According to ωB97X-D3(BJ), gaseous SrO⁺ (doublet, cation of: strontium monoxide) has a Hirshfeld charge q(Sr) of 1.40 e, a Hirshfeld charge q(O) of -0.40 e, a spin population (Hirshfeld) of the strontium atom of 0.05 and a spin population (Hirshfeld) of the oxygen atom of 0.95.